Computed values

formula & system & theory & remark & ¹¹⁵In isotropic hyperfine coupling constant [MHz] & ¹¹⁵In hyperfine coupling tensor principal component (smallest in magnitude) [MHz] & middle eigenvalue of the In-115 hyperfine matrix (ordered by magnitude) [MHz] & ¹¹⁵In hyperfine interaction along the principal axis of strongest coupling [MHz] \\
\hline
a-InGaZnO4 (low density, 5.24 g/cc) & In atom (neighbours O at 2.06, 2.06, 2.09 and 2.11 Å; nearest metal Zn at 3.24 Å; 5.4 Å from the defect) at an O vacancy (charge +1; the missing O was bonded to 1 In, 1 Ga and 2 Zn; nearest metals In at 1.9 Å, Zn at 2.3 Å, Zn at 2.4 Å, Ga at 2.7 Å and Zn at 3.6 Å) & LAK on r2SCAN geometries & not checked against measurements; a learned potential made the glass; the isotropic part lacks core polarization; this form is never the stable one in HSE06 & 131 & 128 & 128 & 137 \\
amorphous oxide of In and Ga in the atomic ratio 1:2 & In atom (neighbours O at 2.10, 2.11, 2.12, 2.18 and 2.29 Å; nearest metal Ga at 3.22 Å; 3.1 Å from the defect) at an O vacancy (charge +1; the missing O was bonded to 1 In and 2 Ga; nearest metals In at 2.1 Å, Ga at 2.3 Å, Ga at 2.4 Å, In at 3.1 Å and Ga at 3.5 Å) & HSE06 on r2SCAN geometries & not checked against measurements; a learned potential made the glass; this method's Ga and In couplings were 30 to 70% too small in two measured radicals; the isotropic part lacks core polarization; this form is never the stable one in HSE06 & 145 & 141 & 142 & 153 \\